| Formula | Space group | Case | Theory | DOS near EF (about ±0.2 eV) [states/eV per atom] | Electron spin polarization in an energy window around EF [%] | Highest spin moment of any atom [μ_B] |
|---|---|---|---|---|---|---|
| ZrRuSn | P-62m | on the lattice of ZrRuAl | optB86b-vdW | 0.618 | 5.44 | 0.289 |